Calculated properties

| crystal | case | theory | remark | result |
|---|---|---|---|---|
| gaseous Al(SH) | name: (sulfanyl)aluminium | ωB97M-V//ωB97X-D3(BJ) | not checked against measurements | IP_vert 8.58 eV; adiabatic ionisation energy 8.56 eV; EA_v 0.07 eV |
| HF (one molecule) on hexagonal bilayer SiO2 (free-standing, no defects) | - | HSE06-D3(BJ) on r2SCAN+rVV10 geometries | r2SCAN+rVV10 missed its lab check on the few such cases measured; partly strain, at r2SCAN+rVV10's lattice constant | permeation transition-state energy relative to the gas phase 0.098 eV; translocation barrier measured from the physisorption minimum 0.248 eV; energy barrier from the in-pore well to the highest point of the permeation path 0.32 eV |